We ran r²SCAN on PbZrB2O6 in #148 and found that its ρ_calc is 5.57 g/cm^3, its ΔE vs. competing phases is 6 meV per atom and its cohesive energy is 6.50 eV/atom. When ZrGeO4 in #65 is calculated with r²SCAN, the ρ_calc is 5.67 g/cm^3, the ΔE vs. competing phases is 146 meV per atom and the cohesive energy is 6.14 eV/atom. When GaBeIr2 in #225 is calculated with PBE, the ρ_calc is 15.13 g/cm^3, the ΔE vs. competing phases is -4 meV per atom, the cohesive energy is 5.72 eV/atom and the DOS at EF is 0.21 per eV per atom. When PbCsClF2 in #156 is calculated with PBEsol, the ρ_calc is 5.41 g/cm^3. When USr2N3F in #14 (spin polarisation off) is calculated with r²SCAN, the ρ_calc is 6.48 g/cm^3 and the cohesive energy is 5.38 eV/atom. When half-Heusler IrTaGe is calculated with PBE, the ρ_calc is 13.56 g/cm^3, the ΔE vs. competing phases is -150 meV per atom and the cohesive energy is 7.00 eV/atom. We ran r2SCAN+rVV10 on InCsSiF6 in #156 and found that its ρ_calc is 4.31 g/cm^3, its ΔE vs. competing phases is 10 meV per atom and its cohesive energy is 4.62 eV/atom. We ran r2SCAN+rVV10 on InSiHS in #164 and found that its ρ_calc is 3.43 g/cm^3, its ΔE vs. competing phases is 33 meV per atom and its cohesive energy is 3.54 eV/atom. We ran r²SCAN on AgBaGe3 in #107 and found that its ρ_calc is 6.67 g/cm^3, its ΔE vs. competing phases is 46 meV per atom, its cohesive energy is 3.65 eV/atom and its DOS at EF is 0.22 per eV per atom. We ran r2SCAN+rVV10 on NbI2Cl3 in #31 and found that its ρ_calc is 3.59 g/cm^3, its ΔE vs. competing phases is 59 meV per atom and its cohesive energy is 3.37 eV/atom. When TiLuO3I in #12 is calculated with optB86b-vdW, the ρ_calc is 5.93 g/cm^3 and the ΔE vs. competing phases is 19 meV per atom. When NbNaBr4Cl4 in #1 (spin polarisation off) is calculated with optB86b-vdW, the ρ_calc is 3.41 g/cm^3. We ran r²SCAN on Ru2MgSb in #225 and found that its ρ_calc is 9.47 g/cm^3, its ΔE vs. competing phases is 39 meV per atom, its cohesive energy is 4.45 eV/atom and its DOS at EF is 0.35 per eV per atom. We ran r2SCAN+rVV10 on Li6HgBi in P-6m2 and found that its ρ_calc is 4.62 g/cm^3, its ΔE vs. competing phases is 71 meV per atom, its cohesive energy is 2.00 eV/atom and its DOS at EF is 0.22 per eV per atom. We ran r2SCAN+rVV10 on AuRbCl2 in #140 and found that its ρ_calc is 5.10 g/cm^3, its ΔE vs. competing phases is 38 meV per atom and its cohesive energy is 3.14 eV/atom. When In3Li2 in #12 is calculated with r²SCAN, the ρ_calc is 5.58 g/cm^3, the cohesive energy is 2.34 eV/atom and the DOS at EF is 0.306 per eV per atom. When Ba4Ti3GeO12 in Amm2 (no spin) is calculated with r2SCAN+rVV10, the ρ_calc is 6.32 g/cm^3 and the cohesive energy is 6.32 eV/atom. When AgSbP2S6 in P21 is calculated with r²SCAN, the ρ_calc is 3.46 g/cm^3, the ΔE vs. competing phases is 12 meV per atom and the cohesive energy is 3.27 eV/atom. We ran r²SCAN on CoSc3C4 in #71 and found that its ρ_calc is 4.55 g/cm^3, its ΔE vs. competing phases is -50 meV per atom, its cohesive energy is 6.44 eV/atom and its DOS at EF is 0.26 per eV per atom. We ran r²SCAN on V3Th2KO12 in #15 and found that its ρ_calc is 5.35 g/cm^3, its ΔE vs. competing phases is -32 meV per atom and its cohesive energy is 6.50 eV/atom. We ran r2SCAN+rVV10 on RuReTiSb in #129 and found that its ρ_calc is 12.28 g/cm^3, its ΔE vs. competing phases is 158 meV per atom, its cohesive energy is 5.87 eV/atom and its DOS at EF is 0.06 per eV per atom. As measured, MgF2 (P42/mnm) has a cohesive energy of 4.91 eV per atom (heats of formation). As measured, MgF2 (sellaite, P42/mnm) has a density of 3.148 g/cm³ (artificial material). We ran r2SCAN+rVV10 on MgF2 in #12 and found that its ρ_calc is 2.64 g/cm^3, its ΔE vs. competing phases is 55 meV per atom, its cohesive energy is 5.01 eV/atom and its DOS at EF is 0.00 per eV per atom. When ScS2C2N2Cl in #12 is calculated with r2SCAN+D4, the ρ_calc is 1.87 g/cm^3 and the ΔE vs. competing phases is 219 meV per atom. When HgBaSbP in #129 is calculated with r2SCAN+rVV10, the ρ_calc is 7.24 g/cm^3, the ΔE vs. competing phases is 120 meV per atom, the cohesive energy is 2.94 eV/atom and the DOS at EF is 0.12 per eV per atom. When MnBa2NaH6 in #225 (spin polarisation off) is calculated with r²SCAN, the ρ_calc is 4.61 g/cm^3 and the cohesive energy is 2.64 eV/atom. When AlTlCs2F6 in #225 is calculated with r²SCAN, the ρ_calc is 5.49 g/cm^3, the ΔE vs. competing phases is -18 meV per atom and the cohesive energy is 4.44 eV/atom. When HgCsCl3 in #123 is calculated with r2SCAN+rVV10, the ρ_calc is 4.94 g/cm^3, the ΔE vs. competing phases is 18 meV per atom and the cohesive energy is 2.58 eV/atom. When Mg4V3O14As in #8 is calculated with r²SCAN, the ρ_calc is 3.45 g/cm^3, the ΔE vs. competing phases is 7 meV per atom and the cohesive energy is 5.48 eV/atom. When LiNdTi2O6 in R3 is calculated with r²SCAN, the ρ_calc is 5.09 g/cm^3 and the ΔE vs. competing phases is 60 meV per atom. When HfMgN2 in #141 is calculated with r²SCAN, the ρ_calc is 8.59 g/cm^3, the ΔE vs. competing phases is -158 meV per atom and the cohesive energy is 6.09 eV/atom. We ran r2SCAN+rVV10 on SrSbSeF in #12 and found that its ρ_calc is 5.33 g/cm^3, its ΔE vs. competing phases is 18 meV per atom, its cohesive energy is 4.31 eV/atom and its DOS at EF is 0.01 per eV per atom. When GaLa2SiH3 in #38 is calculated with r²SCAN, the ρ_calc is 5.62 g/cm^3, the cohesive energy is 3.93 eV/atom and the DOS at EF is 0.096 per eV per atom.